At the rev-vdW-DF2 level, a two-dimensional crystal of manganese thiophosphate (MnPS3) (space group C2/m) (1 layer) (remark: not the ground state) shows a magnetization M of 1.00 μB per atom.
According to PBEsol, a thin film exposing the (100) face of manganese monophosphide (MnP) (about 8 Å thick, with As for the outermost P) has a magnetization M of 0.98 μB per atom.
According to PBEsol, the (0001) surface of hcp Ni (space group P63/mmc) (16.1 Å film) has a magnetization M of 0.64 μB per atom.
At the LDA (VWN) level, a sheet of MnZnBr4 (space group P2/m) (1 layer) shows a magnetization M of 0.83 μB per atom.
According to LDA, a sheet of FePS3 (space group C2/m) (2 layers) has a magnetization M of 0.72 μB per atom.
At the PBEsol level, the (11-20) MgCuZnO3 surface (space group P3m1) (4.8 Å film) shows a magnetization M of 0.17 μB per atom.
At the r²SCAN+rVV10 level, BaSrRhO4 (space group I4mm) shows a magnetization M of 0.15 μB per atom.
At the PBE level, nickelous oxide (NiO) (space group Fm-3m) (remark: not the ground state; doubtful) shows a magnetization M of 0.74 μB per atom.
At the LDA level, a thin film exposing the (100) face of manganese(IV) oxide (MnO2) (about 9 Å thick, with S for the outermost O) shows a magnetization M of 0.97 μB per atom.
At the PBEsol level, the (11-20) surface of Ru2PtNi (space group P3m1) (4.0 Å film) shows a magnetization M of 0.16 μB per atom.
According to LDA, the (110) surface of Ti2CrN3 (space group I4/mmm) (6.3 Å film) has a magnetization M of 0.42 μB per atom.
According to PBEsol, the (0001) C40 vanadium disilicide surface (10.6 Å film) has a magnetization M of 0.20 μB per atom.
At the PBE level, the (110) half-Heusler MnPtSb surface (11.0 Å film) shows a magnetization M of 1.35 μB per atom.
According to PBEsol, the (0001) Mn3Sn surface (space group P63/mmc) (6.4 Å film) has a magnetization M of 1.46 μB per atom.
According to vdW-DF-C09, the (100) VSnO4 surface (space group Cmmm) (6.5 Å film) has a magnetization M of 0.17 μB per atom.
According to WC, TiBrCl (space group P4/nmm) has a magnetization M of 0.67 μB per atom.